DFT results

| compound | space group | case | method | remark | result |
|---|---|---|---|---|---|
| Hf2NbInC | P4/mmm | - | PET-OMat-S (machine-learned potential) | - | frequency of the lowest Γ-point optical mode (negative values denote imaginary frequencies) 106.8 1/cm |
| Ir2ZnGe | Fm-3m | - | r2SCAN meta-GGA | - | ρ 15.73 g/cm³; avg. NN distance r_NN 2.616 Å; lattice constant a 6.042 Å; average distance from the Ir site to its 8 nearest neighbors 2.616 Å |
| LaMnAs | P4/nmm | - | HSE06+D3(BJ) | doubtful | V/N 22 Å^3/atom |
| LiNbPtCd | F-43m | - | DFT-LDA | - | elastic constant C44 110.4 GPa; Poisson's ratio (Voigt–Reuss–Hill average) 0.313; isotropic aggregate V_P 4.986 km s⁻¹; polycrystalline shear wave velocity 2.601 km s⁻¹; elastic-constant Debye temperature T_D 349.4 K |
| MgCd3Te4 | P-43m | - | r2SCAN-L | - | formation energy referenced to the F-43m phases of CdTe and MgTe 1.412 meV per atom |
| cubic perovskite strontium ferrate(IV) | Pm-3m | +4.5% [001] uniaxial strain, lateral dimensions fixed | MACE-MPA-0 (machine-learned potential) | - | energy relative to the unstrained structure 16.67 meV per atom; σ (uniaxial, tension positive) 9.202 GPa |
| K2AuCoO4 | Pm | - | HLE17 | - | largest local magnetic moment (spin contribution) 1.705 Bohr magnetons |
| MgVI4 | R-3m | +3.6% uniaxial strain along [11-20], other dimensions held | PBEsol+DMFT | - | theoretical bandgap energy 2.5 eV |